Calculated properties

HfZr₂PtS₈ (P2/m) by rev-vdW-DF2 (remark: doubtful) => effective mass of electrons 0.82 mₑ
Sn₂AlTaO₆ (R-3) by mBJ => effective mass of electrons 1.43 mₑ